{"formula": "molybdenum(IV) sulfide", "case": "primary knock-on sulfur atom, 2H polytype, bonded to 3 Mo, 150-atom cell at 0 K, at r2SCAN+rVV10's lattice, kicked along [-1 0.04 0.96 0.42], 4° from pointing at a bonded neighbour, on a line that passes 0.2 Å from the Mo atom 2.4 Å ahead, one trajectory after a recoil of 24.8 eV", "xc": "HSE06 on r²SCAN geometries", "remark": "not checked against measurements", "potential energy over the perfect crystal's (at the trajectory's highest frame) [eV]": 19.84}